Simulation summary

* Sn$_2$Sc$_6$O (P$\bar{3}$m1, #164), (0001) slab, 15.3 Å thick: GGA-PBEsol density of states within about 0.2 eV of the Fermi level 1.279 states/eV per atom
* Ni5As (C2/m), (110) surface, 4.1 Å film: r²SCAN density of states within about 0.2 eV of the Fermi level 1.821 states/eV per atom
* Ni$_2$Fe (I4/mmm, #139), (110) slab, 3.5 Å thick: r2SCAN+rVV10 density of states within about 0.2 eV of the Fermi level 0.898 states/eV per atom, spin polarisation near the Fermi level -64.38 %, largest spin moment on one atom 3.187 μB
* Ga$_6$LaCa$_2$ (P6/mmm, #191), (10$\bar{1}$0) slab, 19.1 Å thick: GGA-PBEsol density of states within about 0.2 eV of the Fermi level 0.717 states/eV per atom
* Cu$_8$P (I4/mmm, #139), (100) slab, 11.3 Å thick: r²SCAN density of states within about 0.2 eV of the Fermi level 0.319 states/eV per atom
* Sn$_2$TaTi$_3$ (P$\bar{3}$m1, #164), (10$\bar{1}$0) slab, 8.1 Å thick: vdW-DF-C09 density of states within about 0.2 eV of the Fermi level 1.165 states/eV per atom
* Sn$_2$Ni (Pnma, #62), (010) slab, 8.0 Å thick: HSE density of states within about 0.2 eV of the Fermi level 0.423 states/eV per atom
* Ru$_2$LaB$_2$ (Fddd, #70): r2SCAN+SOC density of states within about 0.2 eV of the Fermi level 0.404 states/eV per atom
* SnNiCuAg (R$\bar{3}$m, #166): HISS density of states within about 0.2 eV of the Fermi level 0.275 states/eV per atom
* RhRuHf$_2$ (Fm$\bar{3}$m, #225), (110) slab, 6.8 Å thick: GGA-PBEsol (remark: doubtful) density of states within about 0.2 eV of the Fermi level 0.617 states/eV per atom
* Ti$_2$ScN$_2$ (Immm, #71), (010) slab, 8.2 Å thick: GGA-PBEsol density of states within about 0.2 eV of the Fermi level 0.692 states/eV per atom
* Au$_2$Pd$_6$Zr (C2/m, #12), (100) slab, 16.8 Å thick: TASK density of states within about 0.2 eV of the Fermi level 0.420 states/eV per atom
* IrLaGeN, film, in (100) orientation,, around 10 Å in thickness, indices relative to the ordered structure's axes: HSE density of states within about 0.2 eV of the Fermi level 0.265 states/eV per atom
* Ni$_2$Co (P$\bar{3}$m1, #164), (0001) slab, 12.0 Å thick: WC density of states within about 0.2 eV of the Fermi level 1.262 states/eV per atom, spin polarisation near the Fermi level -74.65 %, largest spin moment on one atom 1.696 μB
* Zn$_3$HfMg$_2$ (P4/mmm, #123), (101) slab, 12.0 Å thick: mBEEF density of states within about 0.2 eV of the Fermi level 0.498 states/eV per atom
* SrCuO2 (Cmcm), (100) surface, 8.9 Å film: r²SCAN density of states within about 0.2 eV of the Fermi level 0.264 states/eV per atom